| compound | symmetry | method | remark | result |
|---|---|---|---|---|
| TlCaVBr6 | C2/c | r2SCAN+U+rVV10 | - | depth of the opposite-spin VBM below the overall VBM 0.00 eV; width of the fully spin-polarized energy window above the CBM 1.25 eV |
| LuGa(BO3)2 | R-3 | DFT-r2SCAN | - | heat of formation -2.83 eV per atom |
| Y6Ge2Se3S | C2/m | DFT-r2SCAN | - | electric field gradient Vzz at Ge -0.60 ×10²¹ V/m²; EFG asymmetry (Ge) 0.29; abs(CQ) for Ge 2.84 MHz; Ge NQR frequency ν_NQR (highest line) 0.471 MHz; electric field gradient Vzz at S -1.23 ×10²¹ V/m²; EFG asymmetry (S) 0.05 |
| HfZr2Ni4Ge4 | Immm | DFT-r2SCAN | - | colour parameter L* 76; CIE 1976 a* coordinate 0.00; CIE 1976 b* coordinate 1; C* value in CIELAB color space 1 |
| Ag6BrCl5 | P3m1 | r2SCAN+rVV10 | - | electron effective mass in the ab plane 0.27 m_e; electron effective mass along [001] 0.39 m_e |
| Ba2Mg | P4/mmm | DFT-r2SCAN | - | bulk modulus K 12 GPa |
| BaPd2InSb | P4/nmm | DFT-r2SCAN | - | mean atomic volume 24.5 Å3/atom |
| RuBiAsO | P4/nmm | DFT-r2SCAN | - | average interband contribution to Im(ε) in the 800–2500 nm range 9.8 |
| IrIn2Ga | I4_1/amd | DFT-r2SCAN | - | heat of formation -0.25 eV per atom |
| La4BiAs2Te | P2/m | r2SCAN+rVV10 | metallic, and in good metals electrons carry most of the heat | bulk modulus divided by modulus of rigidity 1.73; longitudinal sound velocity 4.11 km s⁻¹; sound velocity vT (shear mode) 2.35 km s⁻¹; vm 2.61 km s⁻¹; Debye temperature 244 K; κph,min 0.49 W m-1 K-1 |
| Tl2MgHgI6 | R3 | r2SCAN+rVV10 | - | electron occupation of the 6s subshell per thallium atom 2.0; mean energy of the filled thallium 6s states measured from the valence band edge -3.98 eV; electron occupation of the 6p subshell per thallium atom 1.0; electron occupation of the 5d subshell per mercury atom 10; mean energy of the filled mercury 5d states measured from the valence band edge -6.70 eV; electron occupation of the 5p subshell per iodine atom 5.4 |
| Rh3CuB2 | C2/m | DFT-r2SCAN | - | energy width ΔE of the hyperbolic window 0.00 eV; average interband contribution to Im(ε) in the 800–2500 nm range 37 |
| Hf2ZnAl3 | R-3m | DFT-r2SCAN | - | (ρλ)_max (worst transport axis) 24.0 ×10⁻¹⁶ Ω m² |
| Na3Pt4Ge4 | I-43m | DFT-r2SCAN | - | imaginary part of the interband dielectric function at 3 eV 12; imaginary part of the interband dielectric function at 5 eV 5.5 |
| RhPd14In | Amm2 | DFT-r2SCAN | - | computed band gap 0.00 eV |
| Hf3NiPdAuAl3 | P-6 | DFT-r2SCAN | - | plasma frequency 2.94 eV; rms Fermi velocity ⟨v_F²⟩^(1/2) 4.45 ×10⁵ m/s; ρ·λ 26.3 ×10⁻¹⁶ Ω m²; ωp,min 0.96 eV; largest principal plasma frequency 4.91 eV; ρλ along the most favorable axis 9.54 ×10⁻¹⁶ Ω m² |
| Na2Cu(SO4)2·6H2O | P21/c | r2SCAN+U | - | abs(CQ) for Cu 111 MHz; Cu NQR frequency ν_NQR (highest line) 56.2 MHz; electric field gradient Vzz at S -0.83 ×10²¹ V/m²; EFG asymmetry (S) 0.40; abs(CQ) for S 1.39 MHz; S NQR frequency ν_NQR (highest line) 0.716 MHz |
| InAsSe | Pnma | DFT-HSE06 | - | computed minimum direct band gap 1.27 eV; computed E_gap with SO coupling 1.24 eV |
| SrAu4Bi | F-43m | DFT-r2SCAN | - | strontium 4d density of states at the Fermi energy per eV per strontium atom 0.21; gold 5d density of states at the Fermi energy per eV per gold atom 0.067; bismuth 6s density of states at the Fermi energy per eV per bismuth atom 0.062; bismuth 6p density of states at the Fermi energy per eV per bismuth atom 0.64 |
| LaOS | I4/mmm | DFT-r2SCAN | - | heat of formation -2.86 eV per atom |
| Zr3RuIr2Ga3 | P-62m | DFT-r2SCAN | - | heat of formation -0.86 eV per atom |
| Cu2(PO4)(OH) | P2_1/c | DFT-r2SCAN | - | density of states effective mass for electrons 8.2 m_e; Nc at room temperature 5.8e+20 cm^-3; splitting between the lowest CB and the next like-spin CB 0.00 eV; hole effective mass mh* 6.8 m_e; mh* (DOS) 5.9 m_e; effective density of states in the valence band at room temperature 3.6e+20 cm^-3 |
| Sc6Ge2AsTe3 | C2/m | DFT-r2SCAN | - | electron occupation of the 3d subshell per scandium atom 1.8; barycentre of the filled part of the Sc 3d band referenced to the Fermi energy -2.59 eV; electron occupation of the 4s subshell per germanium atom 1.5; barycentre of the filled part of the Ge 4s band referenced to the Fermi energy -8.51 eV; electron occupation of the 4p subshell per germanium atom 3.5; barycentre of the filled part of the Ge 4p band referenced to the Fermi energy -2.03 eV |
| CuIn2PS2 | I-4m2 | DFT-r2SCAN | - | density of states effective mass for electrons 0.073 m_e; Nc at room temperature 4.9e+17 cm^-3; CB1–CB2 separation 1.79 eV; hole effective mass mh* 0.89 m_e; mh* (DOS) 1.3 m_e; effective density of states in the valence band at room temperature 3.6e+19 cm^-3 |